When the gas-phase ligand-exchange reaction SiF4 + BBr3 → SiBrF3 + BBr2F is calculated with ωB97X-D3(BJ), the length of the new silicon–bromine bond in the first reaction product is 2.16 Å, the Mayer bond order of the first product's new silicon–bromine bond is 1.27, the q_Si (Hirshfeld, product 1) is 0.56 e, the d(B–F) of the new bond in the second product is 1.31 Å, the Mayer's bond order for the new boron-fluorine bond in the second-listed product is 1.29 and the Hirshfeld charge of the boron atom in the second product is 0.20 e.